Simulation summary

When H diffusion along the coincidence interface of Cu(111) with two sheets of graphene (supercell with 12:13 surface unit cells, rotation angle 16.1°, in-plane strains in graphene of -1.5% and -1.5%) is calculated with rev-vdW-DF2 (remark: the same calculation in r2SCAN missed its lab check; an idealized interface), the ΔE_sub of H relative to the most stable H state there is 0.89 eV and the E(H_i) − E(most stable H state there) is 0.00 eV.